DFT results

With SCAN+rVV10, we obtain for O4 Ra3 S2 Sr3 [P-1] (remark: doubtful) a directional harmonic mean hole mass ⟨1/mh*⟩⁻¹ of 1.017 m₀.
Calculations on Ag1 Cd1 Cl3 [P-31m] with GGA-PBEsol (remark: doubtful) yield a directional harmonic mean hole mass ⟨1/mh*⟩⁻¹ of 1.300 m₀.
Calculations on Cd2 Hf1 O6 Sn1 [R3] with GGA-PBEsol (remark: doubtful: two programs disagree under PBEsol) yield a directional harmonic mean hole mass ⟨1/mh*⟩⁻¹ of 2.445 m₀.
With r2SCAN+rVV10, we obtain for Ge1 K2 Mo1 N4 [I-4] a directional harmonic mean hole mass ⟨1/mh*⟩⁻¹ of 1.399 m₀.
With HSE, we obtain for K2CdThTeS3 [Pm] a directional harmonic mean hole mass ⟨1/mh*⟩⁻¹ of 0.539 m₀.
Calculations on C3 Si2 Zr1 [Imm2] with r2SCAN-L yield a directional harmonic mean hole mass ⟨1/mh*⟩⁻¹ of 0.844 m₀.
Calculations on B1 In1 N5 Sc3 [Imm2] with TASK yield a directional harmonic mean hole mass ⟨1/mh*⟩⁻¹ of 0.723 m₀.
With r2SCAN+rVV10+SOC, we obtain for ordered Mo0.75W0.25N2 [P-6m2] a directional harmonic mean hole mass ⟨1/mh*⟩⁻¹ of 0.403 m₀ and an energy of mixing ΔE_mix (reference states: MoN2 and WN2, both in space group P-6m2) of -1.271 meV per atom.
Calculations on Sn4RuP4 [P1] with SG4 yield a directional harmonic mean hole mass ⟨1/mh*⟩⁻¹ of 0.695 m₀.
Calculations on F6 Ge1 Sr1 [R-3m] with GGA-PBEsol yield a directional harmonic mean hole mass ⟨1/mh*⟩⁻¹ of 2.801 m₀, a polycrystalline shear modulus in the Voigt-Reuss-Hill approximation of 22.26 GPa, a VRH-averaged elastic modulus E of 59.76 GPa, an elastic tensor component C11 of 82.51 GPa and an elastic tensor component C12 of 56.03 GPa.
With GGA-PBEsol, we obtain for CsPSO2 [Immm] (remark: doubtful) a directional harmonic mean hole mass ⟨1/mh*⟩⁻¹ of 2.654 m₀.
Calculations on Al1 F9 Sc2 [P-3m1] with r2SCAN+D3(BJ)-ATM (remark: doubtful) yield a directional harmonic mean hole mass ⟨1/mh*⟩⁻¹ of 3.151 m₀.
Calculations on Cd1 Cs1 F6 Rb1 Zn1 [F-43m] with GGA-PBEsol (remark: doubtful) yield a directional harmonic mean hole mass ⟨1/mh*⟩⁻¹ of 1.052 m₀.
With r2SCAN+SOC, we obtain for Ge4 Pt4 S3 Te1 [R3] a directional harmonic mean hole mass ⟨1/mh*⟩⁻¹ of 0.332 m₀ and an energy of mixing ΔE_mix (reference states: PtGeTe and PtGeS, both in space group P213) of 53.26 meV per atom.
Calculations on Cd1 Cl2 Fr1 I1 [P4/mmm] with LAK yield a directional harmonic mean hole mass ⟨1/mh*⟩⁻¹ of 1.074 m₀.
With DFT-LDA, we obtain for B2 O4 S1 Se1 Y2 [Cm] (remark: doubtful) a directional harmonic mean hole mass ⟨1/mh*⟩⁻¹ of 0.746 m₀.
With GLLB-SC, we obtain for Ba1 N2 Sr1 Zn1 [I4mm] (remark: doubtful) a directional harmonic mean hole mass ⟨1/mh*⟩⁻¹ of 0.827 m₀.
With SCAN+rVV10, we obtain for Ag3 Cu1 S2 [R-3m] a directional harmonic mean hole mass ⟨1/mh*⟩⁻¹ of 0.485 m₀.
Calculations on Cs1 F4 Tl1 Zn1 [I4mm] with AK13 (remark: doubtful) yield a directional harmonic mean hole mass ⟨1/mh*⟩⁻¹ of 4.619 m₀.
With r2SCAN+D3(BJ), we obtain for B2 O4 S1 Sc2 Se1 [Cm] (remark: doubtful) a directional harmonic mean hole mass ⟨1/mh*⟩⁻¹ of 0.808 m₀.
With r²SCAN, we obtain for Li2BeSiTe4 [I-4] a directional harmonic mean hole mass ⟨1/mh*⟩⁻¹ of 0.385 m₀.
With MS-PBEl, we obtain for Cs2 Li2 Se1 Te1 [P4mm] (remark: doubtful) a directional harmonic mean hole mass ⟨1/mh*⟩⁻¹ of 0.966 m₀.
Calculations on Br1 Cl5 Cs2 Pb1 [I4mm] with r²SCAN (remark: doubtful) yield a directional harmonic mean hole mass ⟨1/mh*⟩⁻¹ of 1.471 m₀.
Calculations on Hg1 Li2 Se2 [I4/mmm] with r²SCAN yield a directional harmonic mean hole mass ⟨1/mh*⟩⁻¹ of 0.621 m₀.
Calculations on Be1 Cl4 Li2 [I-42m] with HSE (remark: doubtful) yield a directional harmonic mean hole mass ⟨1/mh*⟩⁻¹ of 3.060 m₀.
Calculations on Al1 As1 P1 Sc1 [Cm] with DFT-LDA yield a directional harmonic mean hole mass ⟨1/mh*⟩⁻¹ of 1.242 m₀.
With EV93, we obtain for S2 Se1 Te3 Zn6 [P1] a directional harmonic mean hole mass ⟨1/mh*⟩⁻¹ of 0.354 m₀.
Calculations on Ga3BP4 [Pmm2] with GGA-PBEsol yield a directional harmonic mean hole mass ⟨1/mh*⟩⁻¹ of 0.234 m₀, a polycrystalline shear modulus in the Voigt-Reuss-Hill approximation of 64.96 GPa, a VRH-averaged elastic modulus E of 159.5 GPa, a Poisson's ratio (Hill) of 0.228 and a Vickers hardness predicted by an empirical model of 9.809 GPa.
Calculations on Al1 Cu1 Te2 [Pm] with MS1 yield a directional harmonic mean hole mass ⟨1/mh*⟩⁻¹ of 0.333 m₀.
Calculations on K1 O1 Rb1 [F-43m] with GGA-PBEsol (remark: doubtful) yield a directional harmonic mean hole mass ⟨1/mh*⟩⁻¹ of 3.364 m₀.
With r²SCAN, we obtain for Cd2ScBiO6 [R3] a directional harmonic mean hole mass ⟨1/mh*⟩⁻¹ of 2.643 m₀.
Calculations on I1 Mg1 N1 Sr1 [P63mc] with GGA-PBEsol yield a directional harmonic mean hole mass ⟨1/mh*⟩⁻¹ of 0.437 m₀, a polycrystalline shear modulus in the Voigt-Reuss-Hill approximation of 26.48 GPa, a VRH-averaged elastic modulus E of 68.68 GPa, an elastic tensor component C11 of 106.4 GPa and an elastic tensor component C12 of 45.51 GPa.